formula, symmetry, case, functional, "shortest H–Te separation, defect charge +1 [angstrom]", "shortest H–Sb separation, defect charge -1 [angstrom]"
Bi3SbTe6, "R-3m, No. 166", "point defect H_i, ordered phase of the alloy", r2SCAN+rVV10, 1.77, 1.74